First-principles data

Within LC-ωPBE-D3(BJ)/SMD//B3LYP-D4, the wet-etch step in which HF in water breaks the In-P bond of the InP cluster model In(OH)2(H2O)-PH2 (explicit solvation by 2 extra H2O, etchant conc. 1 M, alternate mechanism to the lowest found, via initial addition of the new ligand to the metal) (remark: this method missed its lab check; the metal has fewer neighbors than in many solids, so may react far more easily than its film; the metal may hold too few waters; ωB97M-V's barriers on metals are below measured ones) is found to have a Δ‡G at 25 °C (greatest increase from the reactants or any preceding local minimum) of 78.8 kJ mol⁻¹. Within HISS, the complex formed by tungsten substituting for indium and a gallium vacancy defect in indium gallium zinc oxide [P2/m, monoclinic] (cation-ordered model, 6-fold O-coordinated In site, mean neighbour distance 2.19 Å, spin moment 2 μB at charge +2 and 1 μB at charge +1) (remark: such barriers missed their lab check, and real ones can be far lower) is found to have a Marcus barrier for electron capture in charge state +2 of 0.43 eV and a Marcus-theory energy barrier to hole capture, initial charge +1 of 0.00 eV. Within PBEsol, the band of the umbrella of CH3 bonded to N (mixed with the antisymmetric deformation of CH3 bonded to N; 10 modes per cell) at the reacting site after the step Ta(NMe2)5 → Ta(NMe2)4* + NMe2* on bare Ru(0001) surface (1.0 nm² surface cell) (remark: such values missed their lab check in r2SCAN+rVV10; another conformer than in r2SCAN+rVV10; the product may have lower forms) is found to have an intensity-weighted ⟨ν̃_harm⟩ of 1364 cm^-1. Within HSE06-D3(BJ)//r2SCAN+rVV10, the reaction H2O(g) → OH* + H* (dissociative adsorption; OH goes to the Ga atom and H to the As atom) at two top atoms that face each other across a trough (bare Ga and bare As) on bare GaAs(110) (1.35 nm² supercell) (remark: r2SCAN+rVV10 missed its lab check on barriers) is found to have an activation barrier from the adsorbed state of 1.04 eV, an apparent activation energy (TS relative to the separated reactants) of 0.12 eV and a reverse barrier of 0.24 eV. Cu_Ga with added H near the a-SiO2/a-InGaZnO4 interface (a-InGaZnO4 side of interface 1, d = 2.8 Å) was studied in HSE06 (remark: one site in one model; this method missed its lab check), where its isotropic HFCC (63Cu) of the atom with the largest spin population, charge state +2 equals -119.0 MHz. Within harmonic transition-state theory on r2SCAN+rVV10//rev-vdW-DF2, the elementary step CH3OH* → CH3* + OH* over Ir(111) at a (Cp) precoverage of 1.9 per nm² (supercell area of 1.61 nm²) (remark: the same calculation in rev-vdW-DF2 missed its lab check on clean surfaces' barriers; the layer has a lower arrangement that the search missed) is found to have a log10 k_fwd (s⁻¹) at 200 °C of -7.6, a log10 k_fwd (s⁻¹) at 300 °C of -4.2, a log10 k_fwd (s⁻¹) at 400 °C of -1.8, a log10 of the reverse reaction rate per site in s⁻¹ at unit coverages and 300 °C of -6.7 and a decadic logarithm of the reactive sticking coefficient at 300 °C in the absence of blocking by the layer of -14.3. A Zn atom (neighbours O at 1.93, 1.94 and 2.01 Å; H at 1.68 Å; nearest metal Zn at 3.03 Å; 1.68 Å from the defect) at an O vacancy holding one H (charge +1; as H on metal; the missing O was bonded to 2 In and 2 Zn; nearest metals Zn at 1.9 Å, Zn at 1.9 Å, In at 2.1 Å, In at 2.5 Å and Zn at 3.7 Å) in a-InGaZnO (In:Ga:Zn = 3:1:1) was studied in HSE06 on r2SCAN geometries (remark: such values missed their lab check; a learned potential made the glass), where its electric quadrupole interaction constant C_Q(⁶⁷Zn) equals -8.9 MHz and its EFG asymmetry parameter η equals 0.57. Gold substituting for cadmium in sphalerite-type cadmium(II) telluride (spin magnetic moments of 1 and 0 μB in charge states 0 and -1, respectively) was studied in DD-r2SCAN (remark: from an extrapolated curve; such barriers missed their lab check, and real ones can be far lower), where its classical hole capture barrier at charge -1 from the configuration coordinate diagram equals 0.27 eV. In in place of one Ti atom 4.2 Å below the TiN(100) surface was studied in r2SCAN+rVV10 on rescaled rev-vdW-DF2 geometries (remark: the same calculation in rev-vdW-DF2 missed its lab check on pure metals), where its E_form(In_Ti) with respect to InH3(g) − 3/2 H2(g) and solid Ti equals 4.01 eV. the aqueous cleavage of the Zr-O bond of Zr(OH)3-OZr(OH)3 (a cluster model of ZrO2) by water (6 further explicit waters, in pure water, hydrolysis) was studied in r2SCAN-D4/SMD//B3LYP-D4 (remark: this method missed its lab check; includes the metal's uptake of water; the metal may hold too few waters; forms with a further bridge, which can be much lower, were left out), where its relative Gibbs energy of the pre-reactive complex (25 °C, separated reactants as zero) equals -96.7 kJ mol⁻¹, its activation free energy ΔG‡ for breaking the Zr-O bond at 25 °C (referenced to infinitely separated reactants) equals -58.8 kJ mol⁻¹ and its product-complex free energy at 25 °C, referenced to the free reactants equals -71.2 kJ mol⁻¹. Within r2SCAN+rVV10//rev-vdW-DF2, B(ads) on Rh(211) predosed with B to 11.2 atoms per nm² (supercell area of 1.78 nm²) (remark: the same calculation in rev-vdW-DF2 missed its lab check on clean surfaces; the slab's lower magnetic state isn't used) is found to have a formation energy relative to BH3(g) and H2(g) of -1.36 eV. Within r2SCAN+rVV10//rev-vdW-DF2, the dissociation step *Hf(NH)Cl2 → *HfCl2 + *NH on the (100) facet of HfN terminated by both Hf and N (remark: the same calculation in rev-vdW-DF2 missed its lab check) is found to have a forward activation barrier from the adsorbed reactant of 2.16 eV.